When O on N's site with added H near the interface of Al2O3 on Al0.25Ga0.75N(0001) (interface 1 (Al2O3 on Ga-polar Al0.25Ga0.75N(0001)), 3.6 Å into the Al0.25Ga0.75N) is calculated with DFT (r2SCAN) (remark: one site in one model; not checked against measurements), the E_bind(H) referenced to H interstitial 5.0 Å deep in Al0.25Ga0.75N, EF at valence-band maximum of Al0.25Ga0.75N, positive for binding is -0.22 eV, the energy to release H into an interstitial site 5.0 Å into Al0.25Ga0.75N, Fermi level mid-gap in Al0.25Ga0.75N is -0.22 eV and the energy gained by moving H from an interstitial site 5.0 Å into Al0.25Ga0.75N to the bound site, EF at the conduction-band edge of Al0.25Ga0.75N is 1.03 eV. When a Ga vacancy with added H near the interface of pseudomorphic Al0.25Ga0.75N on GaN(0001) (4.2 Å into the Al0.25Ga0.75N from interface 1, the Ga face, (0001), of GaN against Al0.25Ga0.75N) is calculated with hybrid DFT (HSE06) (remark: one site in one model; not checked against measurements), the binding energy (positive if bound) relative to interstitial H 5.0 Å into the Al0.25Ga0.75N (Fermi level at mid-gap of GaN) is 3.60 eV and the binding energy (positive if bound) relative to interstitial H 5.0 Å into the Al0.25Ga0.75N (Fermi level at the CBM of GaN) is 3.49 eV.